compound & case & theory & Wiberg bond order from Ge to the ligand's alcohol O & Wiberg bond order between germanium and the coordinated carboxyl oxygen & lowest Ge–hydroxide bond order (Wiberg) & highest WBI among the Ge–OH bonds & Wiberg bond order between Ge and coordinated water \\
\hline
[Ge(C$_3$H$_4$O$_3$)(OH)$_2$(H$_2$O)] species in an aqueous medium & trigonal bipyramidal, singlet, ligand bound by 1 alcohol O and 1 carboxyl O; ligand, in any protonation state: L-lactate & ωB97M-V/SMD//B3LYP-D4 with no outer waters & 0.71 & 0.51 & 0.76 & 0.77 & 0.34 \\